formula	space group	method	bulk modulus B0 [GPa]
K2FeTiO4	Pca21	r²SCAN+U	52